First-principles data

[PBEsol] tetragonal Hf₇C₂N₅ (space group I4/mmm), Ti on the Hf site (Ti_{Hf}) (site 3 of 4), doped with 7.14% titanium (remark: doubtful): density of electronic states g(E) within roughly 0.4 eV on either side of the Fermi level = 0.256 states/eV per atom
[PBEsol] cubic Sr (space group Im3̄m), neutral Sr vacancy (V_{Sr}), supercell of 32 atoms: density of electronic states g(E) within roughly 0.4 eV on either side of the Fermi level = 1.404 states/eV per atom
[HSE03] orthorhombic Rh₄ScLa₂Si₃ (space group C222), Cu on the Rh site (Cu_{Rh}) (site 2 of 3), site fraction 1/12: density of electronic states g(E) within roughly 0.4 eV on either side of the Fermi level = 0.493 states/eV per atom
[r2SCAN] TaW5Au2 (space group P-4m2): density of electronic states g(E) within roughly 0.4 eV on either side of the Fermi level = 0.778 states/eV per atom